Calculations on Zr₂HfGeO₈ in P1̄, triclinic (2/2 superlattice) with r²SCAN yield a median ħω of optical transitions of 9.084 eV.
Calculations on Ta₅Ru in C2/m, monoclinic with r²SCAN yield an a-axis lattice constant of 10.33 Å, a length of lattice vector b of 3.247 Å, a cell parameter along the c axis of 6.504 Å, a crystallographic density Dx of 16.19 g/cm³, a mean distance to the closest neighbouring atom of 2.782 Å and a conventional-cell β of 109.0 degrees.
With MACE-MPA-0 (machine-learned potential), we obtain for TiCu₅ in Cmmm, orthorhombic a polycrystalline shear modulus in the Voigt-Reuss-Hill approximation of 42.10 GPa, an isotropic Young's modulus in the Voigt–Reuss–Hill (VRH) scheme of 113.8 GPa, a highest Γ-point phonon frequency of the simulation cell of 236.0 1/cm, a ν_VRH of 0.351, a vL (polycrystal) of 4.832 km s⁻¹ and a shear sound speed (polycrystalline) of 2.313 km s⁻¹.
With HSE06+D3(BJ), we obtain for a sheet of Ni3GeTe2 (two layers, turned 180°, Te over Te) an E_vac − EF of 4.46 eV.
With r²SCAN, we obtain for Li₄Ag in I4/m, tetragonal a crystallographic density Dx of 2.663 g/cm³ and a mean distance to the closest neighbouring atom of 2.813 Å.
Calculations on Mn₂Pd₄SiGe in Amm2, orthorhombic (1/1 superlattice) with MACE-MPA-0 (machine-learned potential) yield a formation energy from the elements of -0.40 eV/atom.
With LDA, we obtain for In₂GaAlSb₄ in Cm, monoclinic a volume of 31.2 A^3/atom.
Calculations on MgCdSe₂ in P4/mmm, tetragonal with r²SCAN yield a volume of 21.9 A^3/atom.
Calculations on HfNiAuAl in P3̄m1, trigonal with LDA yield an average DOS within approximately ±0.4 eV of the Fermi level of 0.457 states/eV per atom.
Calculations on SrAuSnPb in C2/m, monoclinic (2/2 superlattice) with N12 yield a formation energy from the elements of -0.36 eV/atom.
Calculations on Nb₂Fe in I4/mcm, tetragonal with SevenNet-l3i5 (machine-learned potential) yield a formation energy from the elements of -0.06 eV/atom.
Experimentally, ZrN (Fm-3m) has a band gap of 0 eV (NaCl type, a metal, no gap). With mBEEF, we obtain for B1 zirconium(III) nitride a calculated bandgap energy of 0.00 eV.
With HSE, we obtain for Hf₃Sn in Pm3̄n, cubic a formation energy from the elements of -0.21 eV/atom.
Calculations on TaNbB₄ in P6/mmm, hexagonal (2/2 superlattice) with RPA@r2SCAN yield a formation energy from the elements of -0.70 eV/atom.
With BLYP, we obtain for Hf4MnFe3 in P4/mmm a highest spin magnetic moment among all atomic sites of 0.000 Bohr magnetons.
Calculations on Ta₂V₂GeSi in P4mm, tetragonal with SevenNet-0 (machine-learned potential) yield a C44 of 55.52 GPa and a ν_VRH of 0.424.
Calculations on Cs₂NiRhS₄ in P2/m, monoclinic (3/3 superlattice) with r²SCAN yield a formation energy from the elements of -0.76 eV/atom.
With mBEEF, we obtain for ZrTiCo₄ in F4̄3m, cubic an average DOS within approximately ±0.4 eV of the Fermi level of 1.224 states/eV per atom.
With GGA-PBEsol, we obtain for BaAg₂Sb₂ in I4/mmm, tetragonal an average DOS within approximately ±0.4 eV of the Fermi level of 0.379 states/eV per atom.
Calculations on AgHfZrPd in P4mm, tetragonal with PET-MAD-S 1.6 (machine-learned potential) yield a volume of 19.1 A^3/atom.
With PET-MAD-S 1.6 (machine-learned potential), we obtain for Ta₂Ti₂WRu₃ in P4/mmm, tetragonal (4/4 superlattice) a B0 of 179 GPa.
Calculations on WC-type ruthenium monocarbide with HSE yield an average DOS within approximately ±0.4 eV of the Fermi level of 0.396 states/eV per atom.
Calculations on YInN in P3m1, trigonal (2/2 superlattice) with LAK (remark: doubtful: it includes the strain energy of another functional's geometry) yield a formation energy from the elements of -0.64 eV/atom.
With WC, we obtain for Ga6N3P2As in Pm an average DOS within approximately ±0.4 eV of the Fermi level of 0.033 states/eV per atom.
With PET-MAD-S 1.6 (machine-learned potential), we obtain for HfV2As in Cmcm a formation energy from the elements of -0.55 eV/atom.
Calculations on Sc₂BiSb in P3m1, trigonal (2/2 superlattice) with vdW-DF-cx yield an average DOS within approximately ±0.4 eV of the Fermi level of 0.267 states/eV per atom.
Calculations on Cu₂C₂N₂SeS in P3m1, trigonal (2/2 superlattice) with B1WC yield a calculated bandgap energy of 2.95 eV.
Calculations on AuAlS₂ in P3m1, trigonal with AM05 yield a calculated bandgap energy of 1.05 eV.
With LDA, we obtain for Hf₄Co₂NiPd in Pmm2, orthorhombic (1/1 superlattice) an average DOS within approximately ±0.4 eV of the Fermi level of 0.737 states/eV per atom.
In experiments on Ag3Sn (ε, Pmmn), the formation enthalpy is -16.7 kJ/mol (298 K, nominal composition Ag0.744Sn0.256, tin solution calorimetry). Calculations on Ag₃Sn in Imm2, orthorhombic with r²SCAN yield a formation energy from the elements of 0.06 eV/atom.
Calculations on K₂InGaS₄ in P1, triclinic (2/2 superlattice) with GGA-PBEsol yield a volume of 31.6 A^3/atom.
Calculations on B2 TaW with RPA@r2SCAN yield a formation energy from the elements of -0.09 eV/atom.